Calculated properties

gaseous Ir4F20 in the saturated vapor over solid Ir4F20, molecular crystal, space group P21/c, 2 formula units per primitive cell, hypothetical packing copied from the Rh analogue
functional: PBE0-D4//rev-vdW-DF2
remark: the same calculation in rev-vdW-DF2 missed its lab check on differences between like compounds; melting and decomposition are ignored; the crystal's vibrations may need more k-points
mole fraction x at the 1 Torr vapor-pressure temperature: 1

gaseous Os2(C5HF6N2)2(CO)6 in the saturated vapor over solid Os2(C5HF6N2)2(CO)6 (C5HF6N2 has SMILES FC(F)(F)c1cc(C(F)(F)F)[n-]n1), molecular crystal, space group P4̄21m, Z = 2 in the primitive cell
functional: rev-vdW-DF2
remark: this method missed its lab check on differences between like compounds; melting and decomposition are ignored; this method overstates metal-organics' vapor pressures, on average over tenfold; this functional's sublimation energies depend on the pseudopotentials
mole fraction x at the 1 Torr vapor-pressure temperature: 1